Simulation summary

(11-20)-oriented YAgAl surface in P-6m2, 6.9 Å thick film | r2SCAN+D3(BJ)-ATM (remark: doubtful: the cells may differ in a second way, such as a distortion that only some of them made, so their differences needn't come from the stated change) | workfunction: 3.84 eV
Sr₂N₂I in C2/c, P_N, substitution level 1/12 | r2SCAN-L (remark: doubtful: it includes the strain energy of another functional's geometry) | energy of substitution: 0.09 eV
(001)-oriented RuNiAl surface in Cmcm, 3.8 Å thick film | PBEsol | electronic density of states near the Fermi level (within about 0.2 eV): 1.159 states/eV per atom | spin polarization near EF: 20.99 % | largest local spin magnetic moment μ_spin: 0.746 μB
Ti₅CuAl₄ in P4/mmm | PBEsol | electronic density of states near the Fermi level (within about 0.2 eV): 0.890 states/eV per atom | Hill shear modulus: 70.40 GPa | Young's modulus E in the Hill approximation: 177.6 GPa | c11: 202.9 GPa | c12: 71.01 GPa | c13: 97.59 GPa
Hf₄Zr₂TiN₇ in R3m, O_N (site 4 of 7), dopant: O, 4.76% | r2SCAN | cell length a: 3.187 Å | cell length c: 54.76 Å | mean distance between the dopant and its 6 nearest neighbours: 2.357 Å | relative change in volume per atom: 0.121 %
Ta₂NbW₃ in C2/m | r2SCAN+SOC | electronic density of states near the Fermi level (within about 0.4 eV): 0.730 states/eV per atom
Cu₆InO₈ in Fm-3m | LDA (remark: doubtful: it includes the strain energy of another functional's geometry) | heat of formation: -0.93 eV per atom
ZrGe₅N₈ in I-4 | PET-MAD-S 1.6 (machine-learned potential) (remark: doubtful: the cell and its end members may not have kept one structure) | mixing enthalpy with respect to I-43d Zr₃N₄ and I-43d Ge₃N₄: 91.13 meV per atom